With harmonic transition-state theory on RPBE//rev-vdW-DF2, we obtain for the decomposition of surface-bound N(CH3)3 to surface-bound CH3N(CH2)CH3 and hydrogen adatom on Cu(111) (remark: the reactant is unbound in this method, so this means little) a log10(kf/s⁻¹) at 200 °C of 4.7, a log10(kf/s⁻¹) at 300 °C of 6.3 and a log10(kf/s⁻¹) at 400 °C of 7.4. With DFT-r2SCAN, we obtain for an In atom (neighbours O at 2.05, 2.11, 2.17, 2.21 and 2.25 Å; nearest metal Zn at 3.09 Å; 4.68 Å from the defect) at an O vacancy (charge +1; the missing O was bonded to 2 In, 1 Ga and 1 Zn; nearest metals In at 1.7 Å, In at 1.9 Å, Ga at 2.2 Å, Zn at 3.0 Å and Ga at 3.4 Å) in In-Ga-Zn oxide (amorphous, 3:1:2 metal atomic ratio) (remark: a learned potential made the glass; it may ionize in a larger cell; this form is never the stable one in HSE06) a s-orbital spin population in the atom's PAW sphere of 0.002 electrons, a p component of the local spin magnetization in the PAW sphere of 0.000 electrons and a d contribution to the atomic spin moment inside the PAW sphere of 0.000 electrons.